formula	space group	method	reflectance at a wavelength of 450 nm [%]	reflectance at a wavelength of 550 nm [%]	reflectance at a wavelength of 633 nm [%]	reflectance at a wavelength of 650 nm [%]
InV₄C₂P	P6̄m2, No. 187	r2SCAN	49	51	50	49